Computed values

According to DFT-PBEsol, monoclinic SrIrO3 has a ΔHf of -1.70 eV atom⁻¹. According to r2SCAN+rVV10, CdZn2O3 in Cc has a ΔHf of -1.49 eV atom⁻¹. At the DFT-HSE06 level, Mg4ZrN4 in P-1 shows a ΔHf of -0.98 eV atom⁻¹. At the DFT-r2SCAN level, Na4AlTiSi2O8(PO4) in Cc shows a ΔHf of -2.78 eV atom⁻¹. At the r2SCAN+rVV10 level, BiPdSe in P2_13 shows a ΔHf of -0.41 eV atom⁻¹. At the r2SCAN+rVV10 level, Y4CuTe3 in R-3m shows a ΔHf of -1.19 eV atom⁻¹. At the r2SCAN+rVV10 level, powellite (CaMoO4) shows a ΔHf of -2.81 eV atom⁻¹. When it is measured, the formation enthalpy is -372.3 kcal/mol (298 K). At the DFT-r2SCAN level, Sr4ZnSi3 in Pmm2 shows a ΔHf of -0.45 eV atom⁻¹.